First-principles data

| Crystal | Space group | Case | Functional | Remark | Result |
|---|---|---|---|---|---|
| Sc4AgIn2Ga | R-3m | (10-10) surface, 4.2 Å film | PET-OMAD-S (machine-learned potential) | - | E_surf 1.25 J/m² |
| (110)-oriented Fe4GaAl5 surface | P4/mmm | 8.2 Å thin film | HSE | doubtful | work function Φ 4.34 eV |